First-principles data

Within HSE06 on r2SCAN geometries, a Ga atom (with a share of the trapped electrons; neighbours O at 1.88, 1.94 and 1.97 Å; nearest metal Zn at 2.44 Å; 1.76 Å from the defect) at an O vacancy (charge 0; the missing O was bonded to 1 In, 1 Ga and 2 Zn; nearest metals Zn at 1.7 Å, Ga at 1.8 Å, Zn at 2.3 Å, In at 2.4 Å and Zn at 2.9 Å) in amorphous InGaZnO4 (cooled at 3 K/ps) (remark: such values missed their lab check; a learned potential made the glass; the sign means little, as η is near 1) is found to have a nuclear quadrupole coupling constant C_Q of ⁷¹Ga of 29.2 MHz and a ηQ of 0.96.